compound & symmetry & theory & result \\
\hline
Nb-Mo-Cu compound Nb2MoCu & P4/mmm, #123 & r2SCAN & average volume of niobium atoms by Bader partitioning 15.2 Å³; average volume of molybdenum atoms by Bader partitioning 17.8 Å³; average volume of copper atoms by Bader partitioning 15.3 Å³ \\
ErRh4B4 & I41/acd & r2SCAN & average volume of erbium atoms by Bader partitioning 13.7 Å³; average volume of rhodium atoms by Bader partitioning 14.8 Å³; average volume of boron atoms by Bader partitioning 7.7 Å³ \\